DFT results

sulvanite (Cu3VS4) (with r2SCAN cell and atomic positions) was studied in DD-RSH-CAM with spin-orbit coupling, where its calculated least direct gap equals 2.86 eV.

rhombohedral RbClO3 [R3m] was studied in PBEsol, harmonic, on the crystal relaxed again in that (remark: without LO-TO splitting), where its top optical phonon equals 927 cm⁻¹.

monoclinic H4B2O4 [P21/c] was studied in BLYP (remark: it relaxed far from the starting structure), where its lattice constant a equals 17.345 Å, its lattice constant b equals 7.766 Å, its lattice constant c equals 16.175 Å and its cell angle β equals 153.50 degrees.

Within vdW-DF2, B2 TiCo is found to have a volume of 14.0 Å³ per atom.